Calculated properties

1. magnesium arsenide (space group Pn3̄m, cubic): PBEsol+D3(BJ) formation energy per atom -0.41 eV per atom [expt.: Mg3As2 (phase not stated): formation enthalpy -440 kJ/mol (298 K, Knudsen effusion mass spectrometry)]
2. Ba₃Al₃SiGe₂ (space group R32, rhombohedral): revPBE+D3(BJ) (remark: doubtful: it includes the strain energy of another functional's geometry) formation energy per atom -0.41 eV per atom
3. HfVSe₄ (space group C2/m, monoclinic), sheet, thickness 1 layer: rev-vdW-DF2 formation energy per atom -0.89 eV per atom
4. GaAl3O6 (space group Cm): GGA-PBE formation energy per atom -2.68 eV per atom
5. CdHgZnS₃ (space group P3m1, trigonal): DFT-LDA (remark: doubtful: it includes the strain energy of another functional's geometry) formation energy per atom -0.57 eV per atom
6. NbWSe3Te (space group Pm): vdW-DF-C09 formation energy per atom -0.56 eV per atom
7. K₃Ag (space group Pm3̄m, cubic): RPBE formation energy per atom 0.07 eV per atom
8. orthorhombic tungsten phosphide: GGA-PBEsol formation energy per atom -0.47 eV per atom
9. Na2Li2SeS3 (space group P3m1): PBE+D3 formation energy per atom -0.95 eV per atom
10. Ti₃NbN₄ (space group P4/mmm, tetragonal): GGA-PBEsol (remark: doubtful: it includes the strain energy of another functional's geometry) formation energy per atom -1.97 eV per atom
11. lithium orthogermanate (space group Cmcm, orthorhombic): SevenNet-0+D3(BJ) (machine-learned potential) formation energy per atom -2.11 eV per atom
12. InGaSSe (space group R3m, rhombohedral): PBE+D3(BJ) formation energy per atom -0.58 eV per atom
13. LaNi₄Pt (space group Cmmm, orthorhombic): r2SCAN meta-GGA (remark: doubtful: it includes the strain energy of another functional's geometry) formation energy per atom -0.46 eV per atom
14. BiSb₃Se₂Te₄ (space group Pm, monoclinic), sheet, thickness 1 layer: PBE+D3(BJ) formation energy per atom -0.14 eV per atom
15. PdCd₂Al (space group Pm, monoclinic): MACE-MPA-0 (machine-learned potential) formation energy per atom -0.27 eV per atom
16. CsKPO₃F (space group Pnma, orthorhombic): r2SCAN meta-GGA formation energy per atom -2.63 eV per atom
17. GaYO3 (space group R-3c): MACE-MPA-0 (machine-learned potential) formation energy per atom -2.79 eV per atom
18. ScIn₃O₆ (space group R3, rhombohedral): GGA-PBE (remark: doubtful: it includes the strain energy of another functional's geometry) formation energy per atom -2.00 eV per atom
19. VSnSe₄ (space group P2/m, monoclinic): DFT-LDA (remark: doubtful: it includes the strain energy of another functional's geometry) formation energy per atom -0.48 eV per atom
20. Mg2Zn3CdO6 (space group Cm): DFT-LDA formation energy per atom -2.05 eV per atom
21. ZnInAlO₄ (space group Imma, orthorhombic): r2SCAN meta-GGA formation energy per atom -2.25 eV per atom
22. In₅GaAl₄As₂Sb₈ (space group C2, monoclinic): r2SCAN meta-GGA formation energy per atom -0.27 eV per atom
23. Ga₂AlAs₃ (space group Imm2, orthorhombic): DFT-LDA (remark: doubtful: it includes the strain energy of another functional's geometry) formation energy per atom -0.36 eV per atom
24. Mg₂Zn₂CdO₅ (space group Cm, monoclinic): GGA-PBEsol formation energy per atom -1.87 eV per atom
25. TaVN₂ (space group P6̄m2, hexagonal): GGA-PBE formation energy per atom -1.11 eV per atom
26. LiAg₂Ga (space group Fm3̄m, cubic): PET-MAD-S 1.6 (machine-learned potential) formation energy per atom -0.20 eV per atom
27. ScTaPd2Sn2 (space group R3m): GGA-PBE formation energy per atom -0.56 eV per atom
28. Nb₃CN₂ (space group P6₃22, hexagonal): PET-OMAD-S (machine-learned potential) formation energy per atom -1.11 eV per atom
29. Li₂AuP (space group P6₃/mmc, hexagonal): GGA-PBEsol (remark: doubtful: it includes the strain energy of another functional's geometry) formation energy per atom -0.60 eV per atom
30. Ni2InSb (space group Pmn21): GGA-PBE formation energy per atom -0.05 eV per atom
31. Sc₅InN₆ (space group C2/m, monoclinic): GGA-PBEsol formation energy per atom -1.69 eV per atom
32. Ti2TaNbB8 (space group Pmmm): revTPSS (remark: doubtful: it includes the strain energy of another functional's geometry) formation energy per atom -0.97 eV per atom